Calculated properties

| Formula | Method | Remark | n-type Schottky barrier height [eV] | p-type Schottky barrier height [eV] |
|---|---|---|---|---|
| tetragonal GeO₂ (100) covered by Nb₅B₆ (010) | r²SCAN+rVV10 with HSE06 band edges | this method failed a lab check: a barrier's change between two metals on one substrate | 0.0532 | 3.70 |